Calculated properties

The neutral zinc self-interstitial in palladium zinc oxide (Pd₃ZnO₆) (#65) (40-atom cell) was studied in r²SCAN, where its max. displacement of host atoms equals 0.522 Å.
Within r²SCAN, neutral carbon in an interstitial position in MgCu₉In₂ intermetallic (#12) (36-atom cell) is found to have a max. displacement of host atoms of 0.468 Å.
Within r²SCAN, a neutral silicon-site vacancy (next to 4 Ge) in ordered Sn₀.₁₂₅Ge₀.₇₅Si₀.₁₂₅ (#8) (48-atom cell) is found to have a max. displacement of host atoms of 1.949 Å.
A neutral Ar interstitial in Zr3S (P1) (32-atom cell) was studied in r²SCAN, where its max. displacement of host atoms equals 2.245 Å.
Within r2SCAN+D3(BJ), a neutral Se interstitial in Zr2Pt3S5Se5 (P3m1) (45-atom cell) is found to have a max. displacement of host atoms of 1.181 Å.
Within r²SCAN, neutral carbon in an interstitial position in MoCr₂ intermetallic (#194) (36-atom cell) is found to have a max. displacement of host atoms of 0.596 Å.
Within r²SCAN, neutral oxygen in an interstitial position in BaCu intermetallic (#166) (28-atom cell) is found to have a max. displacement of host atoms of 0.389 Å.
A neutral oxygen-site vacancy (site 1 of 3) in strontium titanium lead oxide (Sr₂TiPbO₆) (#14) (40-atom cell) was studied in r²SCAN, where its max. displacement of host atoms equals 0.527 Å.
Within r²SCAN, the neutral platinum self-interstitial in La₂Pt₃InGa₄ intermetallic (#115) (30-atom cell) is found to have a max. displacement of host atoms of 0.465 Å.
Within r²SCAN, the neutral yttrium self-interstitial in LaYPS (#160) (52-atom cell) is found to have a max. displacement of host atoms of 0.498 Å.
A neutral oxygen-site vacancy (site 1 of 4) in lanthanum titanium aluminum oxide (LaTi₂AlO₆) (#26) (40-atom cell) was studied in r²SCAN, where its max. displacement of host atoms equals 0.462 Å.
Neutral hydrogen in an interstitial position in barium rhodium boride (BaRh₂B₂) (#139) (25-atom cell) was studied in r²SCAN, where its max. displacement of host atoms equals 0.184 Å.
A neutral O interstitial in LaBiO3 (P21/c) (40-atom cell) was studied in PBEsol, where its max. displacement of host atoms equals 1.277 Å.
Within r²SCAN, neutral fluorine in an interstitial position in cesium magnesium cadmium arsenide (CsMg₃CdAs₃) (#25) (32-atom cell) is found to have a max. displacement of host atoms of 0.238 Å.
Within r²SCAN, a neutral H interstitial in BaRhO6I (P312) (27-atom cell) is found to have a max. displacement of host atoms of 0.559 Å.
A neutral H interstitial in HfI4 (P-1) (30-atom cell) was studied in r2SCAN+D3(BJ), where its max. displacement of host atoms equals 0.296 Å.